Computed values

HfNb3Sn2C2 (hafnium niobium tin carbide) [P3m1, trigonal]; r2SCAN; absorption of a small sphere in water (400 to 700 nm) 15 μm²/μm³; absorption of a small sphere in water (700 to 1350 nm) 5.7 μm²/μm³
Ca2YNi6Zn9 intermetallic [P6/mmm, hexagonal]; r2SCAN; absorption of a small sphere in water (400 to 700 nm) 21 μm²/μm³; absorption of a small sphere in water (700 to 1350 nm) 5.2 μm²/μm³
Ca3Au3Al8 intermetallic [C2/m, monoclinic]; r2SCAN; absorption of a small sphere in water (400 to 700 nm) 13 μm²/μm³; absorption of a small sphere in water (700 to 1350 nm) 4.5 μm²/μm³
MgZnGa3 intermetallic [P2_1/m, monoclinic]; r2SCAN; absorption of a small sphere in water (400 to 700 nm) 5.5 μm²/μm³; absorption of a small sphere in water (700 to 1350 nm) 1.5 μm²/μm³
Ba3Pb5 intermetallic [Cmcm, orthorhombic]; r2SCAN; absorption of a small sphere in water (400 to 700 nm) 16 μm²/μm³; absorption of a small sphere in water (700 to 1350 nm) 4.5 μm²/μm³
VGa3 [I4/mmm]; r2SCAN; absorption of a small sphere in water (400 to 700 nm) 6.4 μm²/μm³; absorption of a small sphere in water (700 to 1350 nm) 2.0 μm²/μm³
Sc5BS4 [I4/m]; r2SCAN; absorption of a small sphere in water (400 to 700 nm) 21 μm²/μm³; absorption of a small sphere in water (700 to 1350 nm) 15 μm²/μm³
Ca4Bi2Sb (calcium bismuth antimonide) [I-42d, tetragonal]; r2SCAN+rVV10; absorption of a small sphere in water (400 to 700 nm) 8.2 μm²/μm³; absorption of a small sphere in water (700 to 1350 nm) 10 μm²/μm³
CaIr2Zn4 intermetallic [I4/mmm, tetragonal]; r2SCAN; absorption of a small sphere in water (400 to 700 nm) 26 μm²/μm³; absorption of a small sphere in water (700 to 1350 nm) 6.0 μm²/μm³
LaScNi2Ge2 (lanthanum scandium nickel germanide) [P-3m1, trigonal]; r2SCAN; absorption of a small sphere in water (400 to 700 nm) 15 μm²/μm³; absorption of a small sphere in water (700 to 1350 nm) 7.6 μm²/μm³
Sr2NiAgAs4 (strontium nickel silver arsenide) [Amm2, orthorhombic]; r2SCAN; absorption of a small sphere in water (400 to 700 nm) 21 μm²/μm³; absorption of a small sphere in water (700 to 1350 nm) 7.4 μm²/μm³
Hf4Ru7Si6 (hafnium ruthenium silicide) [Im-3m, cubic]; r2SCAN; absorption of a small sphere in water (400 to 700 nm) 7.9 μm²/μm³; absorption of a small sphere in water (700 to 1350 nm) 3.5 μm²/μm³